Computed values

BEEF-vdW gives substitutional germanium on the aluminum site (Ge_Al) in cubic V6MoAl (space group Pm-3, No. 200) (on 1 of 4 sublattice sites) a near-Fermi-level density of states (DOS, window half-width ≈ 0.4 eV) of 1.100 states/eV per atom.